K2Sc2B2TeO10 [P21/c] by G0W0 with spin-orbit coupling => calculated band gap 6.02 eV
CaYO(BO3) [Pnma] by r²SCAN => density 3.77 g/cm³, energy above competing phases -8 meV/atom, cohesive energy 6.76 eV/atom
Y2Sc3Rh2(100) surface [C2/m] by r²SCAN => work function 3.26 eV
La3VO6 [Cmc21] by HSE (remark: the magnetic order is undecided) => largest atomic moment 1.44 μB, magnetisation 0.15 T, lead of parallel spins over the best other order 0.0 meV per magnetic atom
α-Ga4GeO8 [C2/m] by HSE => calculated least direct gap 4.27 eV, calculated band gap with spin-orbit coupling 4.25 eV
CsSmO2 [P63/mmc] by r²SCAN => depth of the self-trapped hole's level 1.24 eV, hole self-trapping energy 0.42 eV
λ-WFe2, double counting: fixed, kelvin: 600 by r²SCAN+DMFT at 600 K with a fixed double counting => magnetic ions' share of the states at the poorer edge of the gap by DMFT, taken as 0 if there is no gap or a wide band sets it 0.00 %
Ti4Rh3 [R-3] by r²SCAN => density 8.01 g/cm³, energy above competing phases 37 meV/atom, cohesive energy 5.72 eV/atom, states at Fermi level 0.90 per eV per atom
Hf2MoO6 [P-1] by HSE => calculated least direct gap 1.84 eV
LiPt6Zn2 [P42/mnm] by r²SCAN => bulk modulus 189 GPa
YNi4In6(101) surface [I-42m], spin-restricted by r²SCAN => surface energy 1.34 J/m2
Ra2Ge [Fm-3m] by r²SCAN => net magnetic moment 0.00 μB/atom
Zr4InN2(130) surface [Cmcm] by r²SCAN => surface energy 1.51 J/m2
Cs4ZrTe4 [P42/nmc] by r²SCAN+rVV10 => elongation of the equilibrium shape 2, flatness of the equilibrium shape 1, share of the equilibrium shape on its main form of face 72 %, mean surface energy of the equilibrium shape 0.18 J/m², formation energy of a 5 nm particle -1.200 eV per atom
beta-InSe by r²SCAN => volume 30.9 Å³/atom
AgCdInPo3(51-2) surface [Cm] by r²SCAN => surface energy 0.23 J/m2
Zr3GeO8(001) surface [I-42m] by r²SCAN => adsorption energy of whole H2O in the try's functional -1.18 eV
Sr20Ta8O39 [P1] by r²SCAN (remark: the magnetic order is undecided) => net magnetic moment 0.00 μB/atom
BaNi4O8 [P-1] by r²SCAN+U => largest atomic moment 0.94 μB, magnetisation 0.00 T, lead of parallel spins over the best other order -1 meV per magnetic atom
ordered InSb0.5P0.5 [I-42d] by r²SCAN+rVV10 => net magnetic moment 0.00 μB/atom
YZr2Ru3 [P4/mmm] by r²SCAN => bulk modulus 164 GPa
Hf4BN3 [Cmcm] by r²SCAN => net magnetic moment 0.00 μB/atom
La2SbI2 [P-3m1] by vdW-DF3-opt2 => volume 38.5 Å³/atom
Ga4SnSb2Te [I-4], carriers: holes by HSE06 with spin-orbit coupling where it matters, at 300 K => density-of-states mass of the holes in HSE06 0.18 mₑ